Simulation summary

* tetragonal TiPbO3, Ta_Pb defect: HSE06 (remark: spin-orbit coupling matters here, and is left out; less sure for a partly filled d or f shell; the host's gap is unsure) (2+/3+) triple donor level above the valence band 2.51 eV, (2+/3+) triple donor level below the conduction band 0.64 eV
* the first intermediate in the aqueous cleavage of the Al-O bond of Al(OH)2(H2O)-OAl(OH)2(H2O) (a cluster model of Al2O3) by H2O2 (keeping its O-O bond), 3 further explicit waters, etchant at 1 mol/L, a path on which the metal first binds the new group; at this point: with the bond whole and a new group other than water on the metal: ωB97M-V/SMD//B3LYP-D4 bond order (Wiberg) of the Al–O linkage to the departing fragment 0.44, intrinsic atomic orbital (IAO) charge on the Al center 1.50 e, IAO-derived partial atomic charge on the O being displaced -0.92 e